| Crystal | Symmetry | Functional | Remark | Calculated absorption edge offset above E_g [eV] | Lowest photon energy with direct absorption coefficient α_dir ≥ 10 μm⁻¹ [eV] | Direct optical absorption coefficient α at λ = 589 nm [per μm] | Ideal solar conversion efficiency of a 0.5 micron thick PV cell without phonon-assisted absorption [%] |
|---|---|---|---|---|---|---|---|
| Hf3Ni4Bi4 | I-42m | r2SCAN shifted to the HSE06 gap | - | 0.67 | 1.42 | 54 | 10.2 |
| LiNd5Se8 | I-4 | r2SCAN+rVV10 shifted to the HSE06 gap | 4f levels left out | 0.24 | 2.94 | 0.00 | 13.2 |
| NaTiI4 | P2/m | r2SCAN+U+rVV10 shifted to the HSE06 gap | - | 0.17 | 2.70 | 0.00 | 10.0 |
| Co2TeO3 | C2/c | r2SCAN+U shifted to the HSE06 gap | - | 0.17 | 1.48 | 14 | 28.0 |
| Ca3Si8P14 | P21/c | r2SCAN shifted to the HSE06 gap | - | 0.63 | 2.59 | 0.68 | 13.4 |
| RbCoTeO6 | P312 | r2SCAN+U shifted to the HSE06 gap | - | 0.00 | 2.65 | 0.00 | 17.9 |
| SrGe2P2 | P42mc | r2SCAN shifted to the HSE06 gap | - | 0.91 | 2.31 | 3.4 | 11.8 |
| Nb2Ir2InBi | I-42d | r2SCAN shifted to the HSE06 gap with spin–orbit coupling | - | 0.44 | 1.88 | 28 | 22.2 |
| Ce5C2Br9 | Pnma | r2SCAN+U shifted to the HSE06 gap | - | 0.09 | 2.87 | 0.00 | 8.2 |
| AuSiP | R3m | r2SCAN shifted to the HSE06 gap | - | 0.26 | 1.87 | 14 | 24.1 |
| 2H-copper indium oxide | P63/mmc | r2SCAN shifted to the HSE06 gap | - | 1.46 | 4.79 | 0.00 | 2.5 |
| BaGdCuSe2S | Cmcm | r2SCAN+rVV10 shifted to the HSE06 gap | - | 0.74 | 3.37 | 0.00 | 7.8 |
| PuCl4F | I4/m | r2SCAN+rVV10 shifted to the HSE06 gap | - | 0.17 | 2.60 | 0.00 | 15.7 |
| Ba3FeUS6 | R-3c | r2SCAN+rVV10 shifted to the HSE06 gap | - | 0.08 | 2.85 | 0.00 | 12.1 |
| Mg2CrTaN4 | P2/m | r2SCAN shifted to the HSE06 gap | - | 0.06 | 2.60 | 4.2 | 27.1 |
| Li2SrCaSb2 | P-3m1 | r2SCAN+rVV10 shifted to the HSE06 gap | - | 0.70 | 2.44 | 4.3 | 14.1 |
| Na2PuSbTe4 | P2/m | r2SCAN+rVV10 shifted to the HSE06 gap | - | 0.72 | 2.50 | 5.5 | 14.5 |
| Cu2MnCl6 | P21/c | r2SCAN+U shifted to the HSE06 gap | - | 0.05 | 1.83 | 2.4 | 28.1 |
| TlIn5S7 | P21/m | r2SCAN shifted to the HSE06 gap | - | 0.56 | 2.86 | 0.96 | 17.3 |
| Ag3In2GaSe6 | C2 | r2SCAN+rVV10 shifted to the HSE06 gap | - | 0.11 | 2.44 | 7.4 | 29.5 |
| AgCuCdSiS4 | I-4 | r2SCAN shifted to the HSE06 gap | - | 0.06 | 3.45 | 0.00 | 17.4 |
| Ca2TiTaO6 | P21/m | r2SCAN+U shifted to the HSE06 gap | - | 0.50 | 2.89 | 0.25 | 14.6 |
| RaCr(PO4)2 | C2/m | r2SCAN+U shifted to the HSE06 gap | - | 0.10 | 1.96 | 8.3 | 23.2 |
| FeAu2CrS4 | P-3m1 | r2SCAN shifted to the HSE06 gap | - | 0.18 | 2.15 | 6.6 | 27.0 |